First-principles data

r2SCAN predicts that Fe2SrAsN (#63) has a ρλ product along the least favorable axis of 413 ×10⁻¹⁶ Ω m².
r2SCAN gives Zr6CON (P42nm) a ρλ product along the least favorable axis of 29.4 ×10⁻¹⁶ Ω m².
r2SCAN gives IrRh5V6 (#12) a ρλ product along the least favorable axis of 34.9 ×10⁻¹⁶ Ω m² and a current spin polarization of 1 %.
r2SCAN gives ZnCu3Sr2 (#69) a ρλ product along the least favorable axis of 21.5 ×10⁻¹⁶ Ω m².
r2SCAN predicts that PdMnLaSi2 (#119) has a ρλ product along the least favorable axis of 24.7 ×10⁻¹⁶ Ω m² and a current spin polarization of 76 %.
r2SCAN predicts that Y3Ru2Zn9 (Immm) has a ρλ product along the least favorable axis of 27.9 ×10⁻¹⁶ Ω m².
r2SCAN gives SnPd2LaSb (#129) a ρλ product along the least favorable axis of 25.6 ×10⁻¹⁶ Ω m².
r2SCAN gives PtCo2Mo (#119) a ρλ product along the least favorable axis of 20.0 ×10⁻¹⁶ Ω m² and a current spin polarization of -6 %.
r2SCAN predicts that ZnCu5Y6 (#65) has a ρλ product along the least favorable axis of 16.1 ×10⁻¹⁶ Ω m².
r2SCAN gives PrCuCd (P-62m) a ρλ product along the least favorable axis of 18.7 ×10⁻¹⁶ Ω m².
r2SCAN gives PtBaSi3 (#107) a ρλ product along the least favorable axis of 22.8 ×10⁻¹⁶ Ω m².
r2SCAN gives Ca4LaIn5 (P4/mmm) a ρλ product along the least favorable axis of 19.4 ×10⁻¹⁶ Ω m².
r2SCAN gives ZnCu2Pd (#123) a ρλ product along the least favorable axis of 19.2 ×10⁻¹⁶ Ω m².
r2SCAN predicts that RuCo3V2 (#65) has a ρλ product along the least favorable axis of 16.7 ×10⁻¹⁶ Ω m².
r2SCAN predicts that Ga2Pt2Y (#139) has a ρλ product along the least favorable axis of 15.7 ×10⁻¹⁶ Ω m².
r2SCAN predicts that AlCo2U2 (#127) has a ρλ product along the least favorable axis of 25.1 ×10⁻¹⁶ Ω m² and a current spin polarization of -69 %.
r2SCAN gives Cu2PdSc8 (#12) a ρλ product along the least favorable axis of 67.4 ×10⁻¹⁶ Ω m².
r2SCAN gives Ca4Pd3Au (Pmm2) a ρλ product along the least favorable axis of 26.0 ×10⁻¹⁶ Ω m².
r2SCAN predicts that Sn4SrBa (#10) has a ρλ product along the least favorable axis of 586 ×10⁻¹⁶ Ω m².
r2SCAN predicts that InFeMn7Nb3 (#156) has a ρλ product along the least favorable axis of 44.8 ×10⁻¹⁶ Ω m².
r2SCAN gives CuNiLa (#12) a ρλ product along the least favorable axis of 17.7 ×10⁻¹⁶ Ω m².
r2SCAN gives ZrY2LaO (#123) a ρλ product along the least favorable axis of 17.9 ×10⁻¹⁶ Ω m² and a current spin polarization of -6 %.
r2SCAN gives AuPtLaSr (#38) a ρλ product along the least favorable axis of 20.2 ×10⁻¹⁶ Ω m².
r2SCAN predicts that Th5Pb3 (P63/mcm) has a ρλ product along the least favorable axis of 39.4 ×10⁻¹⁶ Ω m².